| crystal | space group | case | method | remark | E_surf [J/m2] | measured |
|---|---|---|---|---|---|---|
| lithium metatantalate | Cmcm, #63 | (100) facet, 9.9 Å thick film | MACE-MPA-0+D3(BJ) (machine-learned potential) | - | 0.40 | - |
| MgZn2O3 | C2/m | (100) surface, 4.5 Å film | DFT (LDA) | - | 2.22 | - |
| alpha-TeO2 | P41212 | (001) surface, 9.3 Å film | PET-OMat-S (machine-learned potential) | - | 0.45 | - |
| CrB-type nickel monoboride | - | (100) facet, 4.3 Å thick film | DFT-PBEsol | - | 2.86 | - |
| AlCu | R-3m, #166 | (10-10) facet, 5.6 Å thick film | PET-OMat-S (machine-learned potential) | - | 1.11 | - |
| SrNi2Ge2 | I4/mmm, #139 | (101) facet, 3.8 Å thick film | DFT-PBEsol | - | 1.14 | - |
| indium sesquioxide | C2/m, #12 | (100) facet, 5.8 Å thick film | DFT-PBE | doubtful: it includes the strain energy of another functional's geometry | 0.62 | - |
| beta-GaAlO3 | - | (100) facet, 17.5 Å thick film | SevenNet-0 (machine-learned potential) | - | 0.61 | - |
| Pb2ZrTiO6 | Amm2 | (010) surface, 8.0 Å film | DFT-PBE | - | 0.59 | - |
| Si5CGe4 | R3m, #160 | (11-20) facet, 5.6 Å thick film | MACE-MPA-0 (machine-learned potential) | - | 0.73 | - |
| KTiPBr | R3m, #160 | (11-20) facet, 3.8 Å thick film | DFT-PBEsol | - | 0.35 | - |
| ZrTa2C3 | P-3m1, #164 | (10-10) facet, 11.0 Å thick film | r²SCAN+SOC | doubtful: it includes the strain energy of another functional's geometry | 3.72 | - |
| NiCoB2 | P2_1/m, #11 | (001) facet, 5.3 Å thick film | DFT-r2SCAN | - | 2.42 | - |
| Cr2PAs | Pmn2_1, #31 | (100) facet, 4.7 Å thick film | DFT-PBE | doubtful: it includes the strain energy of another functional's geometry | 1.70 | - |
| ScAlN2 | Pmmn, #59 | (010) facet, 10.9 Å thick film | DFT-PBEsol | - | 1.17 | - |
| CdSb | Pbca | (001) surface, 8.5 Å film | DFT-r2SCAN | - | 0.32 | - |
| Co2ZrSi2 | I4/mmm, #139 | (100) facet, 5.6 Å thick film | vdW-DF2 | doubtful: it includes the strain energy of another functional's geometry | 2.14 | - |
| tantalum(V) oxide | Cmmm, #65 | (110) facet, 7.3 Å thick film | MACE-MPA-0 (machine-learned potential) | - | 0.55 | - |
| Y2AlSi2 | Immm, #71 | (100) facet, 6.1 Å thick film | PW91 | doubtful: it includes the strain energy of another functional's geometry | 1.39 | - |
| Ti2SiTe6 | C2/m, #12 | (010) facet, 7.3 Å thick film | DFT-PBE | - | 0.30 | - |
| PtNi2Si6 | P-3m1, #164 | (11-20) facet, 5.9 Å thick film | SevenNet-l3i5 (machine-learned potential) | - | 1.15 | - |
| tungsten diarsenide | C2/m, #12 | (100) facet, 16.0 Å thick film | PET-OMat-S (machine-learned potential) | - | 1.09 | - |
| NiFe | C2/m | (100) surface, 12.2 Å film | DFT-r2SCAN | doubtful: it includes the strain energy of another functional's geometry | 2.07 | - |
| Pb4SiGe | P4/mmm, #123 | (101) facet, 8.3 Å thick film | DFT-PBE | - | 0.34 | - |
| L12 AuCu3 | Pm-3m, #221 | (111) facet, 8.6 Å thick film | DFT-PBE | doubtful: it includes the strain energy of another functional's geometry | 1.09 | - |
| HgZnSe2 | P3m1, #156 | (11-20) facet, 6.2 Å thick film | DFT-PBE | doubtful: it includes the strain energy of another functional's geometry | 0.20 | - |
| rock salt hafnium(IV) carbide | Fm-3m, #225 | (001) facet, 20.7 Å thick film | DFT-PBEsol | - | 1.96 | HfC (phase not stated): mean surface energy 2.13 J/m² (1723 K, multiphase equilibrium) |
| Ga2AlSb3 | P3m1, #156 | (11-20) facet, 6.5 Å thick film | DFT-PBE | doubtful: it includes the strain energy of another functional's geometry | 0.49 | - |
| FeCo2Ni2 | C2/m, #12 | (100) facet, 10.6 Å thick film | MEAM (force field) | - | 2.06 | - |
| wurtzite zinc monoxide | - | (11-20) facet, 9.9 Å thick film | DFT-PBEsol | doubtful: it includes the strain energy of another functional's geometry | 1.00 | - |
| NiAs-type chromium(II) telluride | P6_3/mmc, #194 | (11-20) facet, 6.2 Å thick film | DFT-PBE | - | 0.52 | - |
| SrMgScCd | P4mm | (110) surface, 5.2 Å film | SevenNet-l3i5 (machine-learned potential) | - | 0.40 | - |